First-principles data

ordered RbAl0.5Ga0.5S2 [Pm] (2 + 2 superlattice) was studied in HSE06 hybrid DFT, where its V/N equals 32.7 A^3/atom.

magnesium gallium selenide (MgGa2Se4) [P-42m] was studied in PET-OMAD-S (machine-learned potential), where its V/N equals 24.8 A^3/atom.

InSeH [Pm] was studied in PET-OMAD-S+D3(BJ) (machine-learned potential) (remark: doubtful: it relaxed to a cell whose proportions differ from the given one's by over 8%), where its V/N equals 21.7 A^3/atom.

Within HSE06 hybrid DFT, Ag2SiSTe2 [Cmc2_1] is found to have a V/N of 27.1 A^3/atom.